Calculated properties

[r²SCAN] low-density amorphous InGaZnO4 (4.75 g/cm³), O atom (bonded to 2 Ga and 1 Zn; 3.48 Å from the defect) at interstitial H (charge +1; as a hydroxyl; nearest metals Ga at 2.4 Å, Zn at 2.5 Å, Zn at 2.7 Å, Zn at 2.7 Å and Zn at 3.2 Å) (remark: not checked against measurements; a learned potential made the glass; without the cell's charged background, about 0.2 eV higher per unit of positive charge; with the core hole its sign may differ): initial-state ΔBE(O 1s) vs. the O mean in the defect-free film = 0.59 eV, O 1s BE shift (initial state only, same atom, defective minus pristine) = 0.29 eV